Simulation summary

At the MACE-MPA-0 (machine-learned potential) level, C1 N1 P2 Sc3 Si1 (No. 6) shows a G_VRH of 38.87 GPa, an E_Hill of 103.5 GPa, a Poisson's ratio (Voigt–Reuss–Hill average) of 0.332, a longitudinal wave velocity of the polycrystalline aggregate of 6.829 km s⁻¹, a polycrystalline transverse sound velocity of 3.425 km s⁻¹ and a θD from elastic constants of 456.6 K.